Simulation summary

Q: What does DD-PBE0 on HSE06 geometries give for vanadium (V, which isn't a vacancy) on Mg's site in MgO (space group Fm-3m) (charge +2, spin 1/2, about D4h symmetry, nucleus: O with 1 V at 1.90 Å and 5 Mg at 2.16 to 2.37 Å, 1.9 Å from the atom with the most spin, mean of 2 alike)?
A: The isotropic ¹⁷O hyperfine coupling a is 3.24 MHz, the axial ¹⁷O hyperfine coupling b (A∥ = a + 2b) is -0.02 MHz, the quadrupole coupling eQVzz/h of ¹⁷O is -1.35 MHz and the net spin on the atom (in its Voronoi cell) is -0.023 electrons.

Task: estimate the DD-PBE0 on HSE06 geometries result for Al on La's site next to N on O's site in hexagonal La2O3 (space group P-3m1) (charge +2, spin 1/2, on the O site with 4 La at a mean 2.39 Å, about C1 symmetry, nucleus: O with 5 La at 2.42 to 2.98 Å, 3.14 Å from the atom with the most spin).
Answer: isotropic ¹⁷O hyperfine coupling a -5.83 MHz, axial ¹⁷O hyperfine coupling b (A∥ = a + 2b) -3.77 MHz, quadrupole coupling eQVzz/h of ¹⁷O 1.02 MHz and net spin on the atom (in its Voronoi cell) 0.023 electrons

Q: What does PBEsol on HSE06 geometries give for a defect pair of an interstitial sodium atom and a gallium dopant on a silicon site in quartz (SiO2) (space group P3_221, trigonal) (charge +1, spin 1/2, about C1 symmetry, nucleus: O with 1 Si at 1.70 Å and 1 Ga at 1.97 Å, with the most spin) (remark: HSE06, which gave the structure, may spread the hole too far)?
A: The isotropic ¹⁷O hyperfine coupling a is -20.6 MHz, the axial ¹⁷O hyperfine coupling b (A∥ = a + 2b) is -82.5 MHz, the quadrupole coupling eQVzz/h of ¹⁷O is -7.05 MHz and the net spin on the atom (in its Voronoi cell) is 0.553 electrons.

Q: What does DFT-HSE06 give for a rhodium dopant on a hafnium site in ordered Hf0.5Zr0.5O2 (space group Pc, monoclinic) (polar orthorhombic phase, Hf and Zr in alternate (001) planes, charge +1, spin 1, about C1 symmetry, nucleus: O with 1 Rh at 2.04 Å, 2 Zr at 2.14 to 2.27 Å and 1 Hf at 2.40 Å, 2.04 Å from the atom with the most spin)?
A: The isotropic ¹⁷O hyperfine coupling a is -8.93 MHz, the axial ¹⁷O hyperfine coupling b (A∥ = a + 2b) is -7.12 MHz, the quadrupole coupling eQVzz/h of ¹⁷O is -5.10 MHz, the field-gradient asymmetry η is 0.44, the net spin on the atom (in its Voronoi cell) is 0.079 electrons and the net s spin on the atom (in its PAW sphere) is 0.003 electrons.

Q: What does r2SCAN on HSE06 geometries give for a defect pair of an interstitial copper atom and a lanthanum dopant on an aluminum site in sapphire (Al2O3) (charge 0, spin 1/2, about C1 symmetry, nucleus: O with 3 Al at 1.78 to 1.92 Å and 1 Cu at 1.95 Å, 1.95 Å from the atom with the most spin) (remark: this charge is never the stable one; in a test radical the isotropic part was over 25% off the all-electron value)?
A: The isotropic ¹⁷O hyperfine coupling a is -173 MHz and the axial ¹⁷O hyperfine coupling b (A∥ = a + 2b) is -22.2 MHz.

Task: estimate the r2SCAN on HSE06 geometries result for a palladium dopant on a zinc site in wurtzite ZnO (charge +2, spin 1, about C3v symmetry, nucleus: O with 1 Pd at 2.00 Å and 3 Zn at 2.01 to 2.06 Å, 2.0 Å from the atom with the most spin, mean of 3 alike) (remark: in a test radical the isotropic part was over 25% off the all-electron value).
Answer: isotropic ¹⁷O hyperfine coupling a -32.4 MHz and axial ¹⁷O hyperfine coupling b (A∥ = a + 2b) -13.0 MHz

Q: What does r2SCAN on HSE06 geometries give for a defect pair of a nitrogen dopant on an oxygen site and an aluminum dopant on an yttrium site in cubic Y2O3 (charge +2, spin 1/2, on the Y site with 6 O at a mean 2.28 Å, about C1 symmetry, nucleus: O with 3 Y at 2.18 to 2.20 Å, 2.99 Å from the atom with the most spin) (remark: in a test radical the isotropic part was over 25% off the all-electron value)?
A: The isotropic ¹⁷O hyperfine coupling a is -8.10 MHz and the axial ¹⁷O hyperfine coupling b (A∥ = a + 2b) is -4.14 MHz.

Task: estimate the DD-PBE0 on HSE06 geometries result for a lanthanum dopant on a hafnium site in o-HfO2 (space group Pca2_1, orthorhombic) (charge +1, spin 1, about C1 symmetry, nucleus: O with 2 Hf at 2.02 to 2.13 Å, 1 O at 2.29 Å and 1 La at 2.49 Å, 2.29 Å from the atom with the most spin) (remark: a lower, rearranged state exists; the defect's images may have set the spin's place; the electron may be partly the host's own).
Answer: isotropic ¹⁷O hyperfine coupling a -21.6 MHz, axial ¹⁷O hyperfine coupling b (A∥ = a + 2b) -30.1 MHz, quadrupole coupling eQVzz/h of ¹⁷O -6.03 MHz and net spin on the atom (in its Voronoi cell) 0.372 electrons

Task: estimate the DFT-HSE06 result for a tellurium dopant on an oxygen site in monoclinic Ga2O3 (charge +1, spin 1/2, on the O site with 3 Ga at a mean 1.91 Å, about Cs symmetry, nucleus: O with 4 Ga at 1.87 to 2.14 Å, 3.09 Å from the atom with the most spin) (remark: this charge is never the stable one).
Answer: isotropic ¹⁷O hyperfine coupling a -14.3 MHz, axial ¹⁷O hyperfine coupling b (A∥ = a + 2b) -3.62 MHz, quadrupole coupling eQVzz/h of ¹⁷O -1.85 MHz, field-gradient asymmetry η 0.30, net spin on the atom (in its Voronoi cell) 0.022 electrons and net s spin on the atom (in its PAW sphere) 0.002 electrons

Q: What does PBEsol on HSE06 geometries give for a defect pair of a strontium dopant on a zirconium site and a niobium dopant on a zirconium site in monoclinic ZrO2 (charge -2, spin 1/2, about C1 symmetry, nucleus: O with 1 Zr at 1.99 Å, 1 Nb at 2.01 Å and 1 Sr at 2.44 Å, 2.01 Å from the atom with the most spin)?
A: The isotropic ¹⁷O hyperfine coupling a is 5.09 MHz, the axial ¹⁷O hyperfine coupling b (A∥ = a + 2b) is -3.26 MHz and the net spin on the atom (in its Voronoi cell) is 0.038 electrons.

Task: estimate the DD-PBE0 on HSE06 geometries result for a lanthanum dopant on a zirconium site in zircon-type ZrSiO4 (charge +1, spin 1, about C1 symmetry, nucleus: O with 1 Si at 1.60 Å, 1 Zr at 2.14 Å and 1 La at 2.44 Å, 2.43 Å from the atom with the most spin) (remark: the defect's images may have set the spin's place).
Answer: isotropic ¹⁷O hyperfine coupling a -2.54 MHz, axial ¹⁷O hyperfine coupling b (A∥ = a + 2b) -7.23 MHz, quadrupole coupling eQVzz/h of ¹⁷O 3.45 MHz and net spin on the atom (in its Voronoi cell) 0.079 electrons

Task: estimate the DD-PBE0 on HSE06 geometries result for a cobalt dopant on a titanium site in anatase TiO2 (space group I4_1/amd, tetragonal) (charge -1, spin 2, about Cs symmetry, nucleus: O with 2 Ti at 1.86 to 1.94 Å and 1 Co at 1.99 Å, 1.99 Å from the atom with the most spin, mean of 2 alike).
Answer: isotropic ¹⁷O hyperfine coupling a -17.0 MHz, axial ¹⁷O hyperfine coupling b (A∥ = a + 2b) -2.92 MHz, quadrupole coupling eQVzz/h of ¹⁷O -1.79 MHz and net spin on the atom (in its Voronoi cell) 0.088 electrons